zinc blende gallium bismuthide(110) surface, 9.0 Å slab by PBEsol -> specific surface energy 0.41 J m⁻²
AgSi4(100) surface (Fmmm, orthorhombic), 7.4 Å slab by PBEsol -> specific surface energy 0.41 J m⁻²
ordered Ga0.5Al0.5P(11-20) surface (P3m1, trigonal), 11.7 Å slab by revPBE+D3(BJ) (remark: doubtful: it includes the strain energy of another functional's geometry) -> specific surface energy 1.11 J m⁻²
AlGa2N3 (Imm2), (100) surface, 9.5 Å film by SevenNet-l3i5 (machine-learned potential) -> specific surface energy 1.88 J m⁻²
PbSn4S3Te2(11-20) surface (R3m, rhombohedral), 6.5 Å slab by PBE -> specific surface energy 0.30 J m⁻²
vacancy-ordered double perovskite cesium hexabromostannate(111) surface (Fm-3m, cubic), 12.5 Å slab by RPBE (remark: doubtful: it includes the strain energy of another functional's geometry) -> specific surface energy 0.02 J m⁻²
Al2CS(11-20) surface (R3m, rhombohedral), 10.4 Å slab by PBEsol (remark: doubtful: it includes the strain energy of another functional's geometry) -> specific surface energy 1.28 J m⁻²
TaCu (R-3m), (11-20) surface, 6.9 Å film by RPBE (remark: doubtful: it includes the strain energy of another functional's geometry) -> specific surface energy 1.73 J m⁻²